DFT results

compound	symmetry	theory	elastic shear modulus [GPa]	Young's modulus E [GPa]
tetragonal BaN₂Zr	No. 122	r²SCAN	30	80
orthorhombic ClCsO₄	-	r²SCAN	5	14
tetragonal O₆ReSr₂Ti	No. 87	r²SCAN	92	238
orthorhombic Al₃LaRhSi₂Y₂	No. 38	r²SCAN	65	159
Pd8Sb	I4/mmm	r²SCAN	36	100
Sc2Be3SiC4	P-3m1	r²SCAN	196	443
Cs4CuAu3Ge4S16	Cmmm	r²SCAN	5	13
tetragonal Mn₂RuSn	No. 119	r²SCAN	71	182
TaFe7C	Cmmm	r²SCAN	81	210
tetragonal B₂CoOs₄Sc₂W	No. 127	r²SCAN	150	382
rhombohedral Al₄As₁₁Ga₇	No. 160	r²SCAN	47	116
orthorhombic BCo₂W	No. 63	r²SCAN	169	434